DFT results

compound, symmetry, case, method, remark, result
Zr3TiO, Pm-3m, -, r2SCAN+DMFT at 600 K with a fixed double counting, -, "magnetic ions' share of the states at the poorer edge of the gap by DMFT, taken as 0 if there is no gap or a wide band sets it 0.00 %"
Y12Ni6Pb, "Im-3, no. 204", "(100) slab, spin-paired calculation", GGA-PBEsol, -, work function 3.1 eV
YPtCu, "Cmcm, no. 63", -, the RPA on the bulk modulus (on r2SCAN's orbitals), -, bulk modulus by the RPA 110.6 GPa
nickel sulfate, "Cmcm, no. 63", -, HSE06, -, calculated band gap 5.0 eV
CaY2BeO5, "Pna21, no. 33", -, r²SCAN, -, bulk modulus 162 GPa
ScFeAl, "Amm2, no. 38", -, r²SCAN, -, bulk modulus 103 GPa
Ba2NiUO6, "Fm-3m, no. 225", -, r2SCAN+U, -, shear modulus 59 GPa; Young's modulus 153 GPa
beta′-Mg9Si5, -, (20-23) slab, r²SCAN, -, surface energy 0.9 J/m²
Ti4NbTe8, Cm, -, r2SCAN+rVV10, -, bulk modulus 49 GPa
Hf2ZrO, "Cc, no. 9", (010) slab, r²SCAN, -, work function 3.7 eV
DyAg2Al2, "P4/nmm, no. 129", (113) slab, r²SCAN, -, surface energy 1.3 J/m²
ThTc2Si2, "I4/mmm, no. 139", -, "r2SCAN+DMFT at 600 K with a fixed double counting, paramagnetic", -, paramagnet's gap by DMFT 0.0 eV; mass enhancement by DMFT 1.13; largest instantaneous local moment along one axis by DMFT 1.65 μB; paramagnet's largest lasting local moment along one axis by DMFT 0.15 μB
SrReO4, "I41/a, no. 88", (105) slab, r²SCAN, -, surface energy 0.7 J/m²
Na2CrF4, "P21/c, no. 14", -, HSE06, -, calculated least direct gap 3.82 eV; density 3.16 g/cm³; energy above competing phases 27 meV/atom
MnTi3V2(PO4)6, "R3, no. 146", -, r2SCAN+U, the magnetic order is undecided, net moment 0.0 μB per atom
HfZn3Ga3, "R-3m, no. 166", -, r²SCAN, -, volume 18 Å³ per atom
Co5SiB2, "I4/mcm, no. 140", -, r²SCAN, -, energy of formation -0.2 eV per atom
Ta3Fe7NiPt, "P3m1, no. 156", -, r2SCAN+DMFT at 600 K with a fixed double counting, -, "magnetic ions' share of the states at the poorer edge of the gap by DMFT, taken as 0 if there is no gap or a wide band sets it 0.00 %"
rubidium telluride, "P63/mmc, no. 194", (0001) slab, r²SCAN, -, surface energy 0.2 J/m²
C14 Laves phase ScTc2, P63/mmc, -, r²SCAN, -, density 7.95 g/cm³; energy above competing phases -109 meV/atom; cohesive energy 5.84 eV/atom; states at Fermi level 1.04 per eV per atom
Mg2MnF6, "P42/mnm, no. 136", (110) slab, r2SCAN+U, -, surface energy 0.7 J/m²
CaCrF5, "C2/c, no. 15", -, r2SCANh, -, net moment 0.0 μB per atom
zinc-blende gallium bismuthide, "F-43m, no. 216", -, the relaxation of a second structure type (r2SCAN+rVV10), -, calculated change of the functional's gap to the rock-salt form 0.00 eV; change of volume to the rock-salt form -18.6 %
Sb2Te2S, "R-3m, no. 166", -, HSE06, -, calculated band gap 0.5 eV
Ba3Ti2O7, "Fmm2, no. 42", (010) slab, r²SCAN, -, ionization potential 3.4 eV
ZrVCl6, "P-31m, no. 162", -, r2SCAN+D4, -, volume 26 Å³ per atom
KFeAlH6, P312, -, r²SCAN, -, energy of formation -0.2 eV per atom
Ti4SiC3, "P63/mmc, no. 194", "double counting: fixed, bands: r2scan, kelvin: 600", r2SCAN+DMFT at 600 K with a fixed double counting, -, "magnetic ions' share of the states at the poorer edge of the gap by DMFT, taken as 0 if there is no gap or a wide band sets it 0.00 %"
Ni7Al3, "C2/m, no. 12", -, r²SCAN, -, energy of formation -0.5 eV per atom
KCuTe, P63/mmc, -, r²SCAN, -, density 4.46 g/cm³; energy above competing phases -6 meV/atom; cohesive energy 3.05 eV/atom
alpha-stannous pyrophosphate, -, -, r²SCAN, -, energy of formation -2.0 eV per atom
Th2C, "Fd-3m, no. 227", spin-paired calculation, r²SCAN, -, energy of formation -0.2 eV per atom